{"compound": "Ca4Pb3Ti3Ta5O24F3", "space_group": "#1", "method": "r²SCAN", "net moment [μB per atom]": 0.00}
{"compound": "In4Te2S", "space_group": "#10", "method": "r2SCAN+rVV10", "volume [Å³ per atom]": 30.0}
{"compound": "PtGa2O5", "space_group": "C2/m", "method": "HSE06", "computed band gap [eV]": 3.55}
{"compound": "AlSb", "space_group": "#8", "system": "(1 1 -2) surface plane", "method": "r2SCAN+rVV10", "surface energy [J/m²]": 0.64}
{"compound": "Hf4AsN4Br2", "space_group": "#194", "method": "r2SCAN+D4", "density [g/cm³]": 8.96, "energy above competing phases [meV/atom]": 24, "states at Fermi level [per eV per atom]": 0.13}
{"compound": "SrHf3S6", "space_group": "C2/m", "method": "r2SCAN+rVV10", "bulk modulus [GPa]": 54}
{"compound": "Be2SiS4", "space_group": "#81", "system": "temperature: 300", "method": "Boltzmann equation in PET-MAD, on a structure that the potential relaxed and DFT didn't", "mean lattice thermal conductivity at 300 K by the Boltzmann equation in a learned potential [W/(m K)]": 10.92, "mean lattice thermal conductivity with one isotope of each element at 300 K by the Boltzmann equation in a learned potential [W/(m K)]": 11.35, "mean width of the phonons, as a share of their frequency, at 300 K by the Boltzmann equation in a learned potential [%]": 0.46, "share of the lattice thermal conductivity that is tunnelling between modes at 300 K by the Boltzmann equation in a learned potential [%]": 5.05, "share of the heat-carrying phonons' scattering that is by four-phonon collisions at 300 K by the Boltzmann equation in a learned potential [%]": 7.0, "free path beyond which half of the heat is carried at 300 K by the Boltzmann equation in a learned potential [nm]": 41.4}
{"compound": "HfNb2ON4", "space_group": "#36", "method": "r²SCAN", "energy of formation [eV per atom]": -1.70}
{"compound": "Si11As4", "space_group": "#164", "method": "r²SCAN", "density [g/cm³]": 3.03, "energy above competing phases [meV/atom]": 25, "cohesive energy [eV/atom]": 4.23}
{"compound": "BaAg2Te2", "space_group": "Pnma", "method": "HSE06+D3", "computed least direct gap [eV]": 1.57, "computed band gap with spin-orbit coupling [eV]": 1.37, "density [g/cm³]": 7.14, "energy above competing phases [meV/atom]": -21}
{"compound": "HfAs2S2", "space_group": "P-3m1", "method": "r2SCAN+rVV10", "shear modulus [GPa]": 25, "Young's modulus [GPa]": 59}
{"compound": "PdSi64", "space_group": "P-43m", "method": "r²SCAN", "density [g/cm³]": 2.43, "energy above competing phases [meV/atom]": 27, "cohesive energy [eV/atom]": 4.65}
{"compound": "AlMoO4", "space_group": "C2/m", "system": "temperature: 300", "method": "Boltzmann equation in r2SCAN", "mean lattice thermal conductivity in r2SCAN at 300 K [W/(m K)]": 26.2, "lattice thermal conductivity in its worst direction at 300 K by the Boltzmann equation in r2SCAN [W/(m K)]": 16.01, "ratio of the best direction's lattice thermal conductivity to the worst's at 300 K by the Boltzmann equation in r2SCAN": 2.23, "mean width of the phonons, as a share of their frequency, at 300 K by the Boltzmann equation in r2SCAN [%]": 1.08, "share of the lattice thermal conductivity that is tunnelling between modes at 300 K by the Boltzmann equation in r2SCAN [%]": 2.41}
{"compound": "Zr4Nb4Ni", "space_group": "#63", "method": "PBEsol", "remark": "relaxed again into space group Fmmm", "logarithmic mean energy of the phonons that couple [meV]": 12.9, "London penetration depth without defects [nm]": 73, "coherence length without defects [nm]": 14, "spread of the superconducting gap over the Fermi surface [%]": 42, "product of λ and the phonons' mean square energy [meV²]": 275}
{"compound": "NaW3O8", "space_group": "#38", "method": "r²SCAN", "bulk modulus [GPa]": 216}
{"compound": "InNb4O6", "space_group": "#123", "method": "r²SCAN", "net moment [μB per atom]": 0.00}
{"compound": "In4Ga3N7", "space_group": "P31", "method": "r²SCAN", "volume [Å³ per atom]": 13.6}
{"compound": "KZnGa3P4", "space_group": "#156", "system": "temperature: 300", "method": "Boltzmann equation in the hybrid HSE06", "mean lattice thermal conductivity in HSE06 at 300 K [W/(m K)]": 10.6, "lattice thermal conductivity in its worst direction at 300 K by the Boltzmann equation in HSE06 [W/(m K)]": 2.47, "ratio of the best direction's lattice thermal conductivity to the worst's at 300 K by the Boltzmann equation in HSE06": 5.94, "mean width of the phonons, as a share of their frequency, at 300 K by the Boltzmann equation in HSE06 [%]": 0.80, "share of the lattice thermal conductivity that is tunnelling between modes at 300 K by the Boltzmann equation in HSE06 [%]": 0.89}
{"compound": "palmierite-type Sr3V2O8", "system": "(01-18) surface plane", "method": "r²SCAN", "surface energy [J/m²]": 0.81}
{"compound": "ReCuAl2", "space_group": "#119", "method": "r²SCAN", "volume [Å³ per atom]": 13.5}
{"compound": "PbNi2V2O8", "space_group": "#110", "system": "(1 1 0) surface plane", "method": "r2SCAN+U", "surface energy [J/m²]": 0.92}
{"compound": "NaCaI3", "space_group": "R3c", "system": "temperature: 300", "method": "r²SCAN", "lattice thermal conductivity along c at 300 K by the Boltzmann equation in r2SCAN [W/(m K)]": 0.85}
{"compound": "SbBO4", "space_group": "#141", "method": "r²SCAN", "energy of formation [eV per atom]": -1.79}
{"compound": "Gd2Mn2Ni5Cu3", "space_group": "#63", "system": "transition: Curie", "method": "r2SCAN+U linear response", "mean-field Curie temperature by linear response [K]": 792, "Curie-Weiss temperature by linear response [K]": -168, "magnon bandwidth by linear response [meV]": 154, "spin-wave stiffness by linear response [meV Å²]": 700}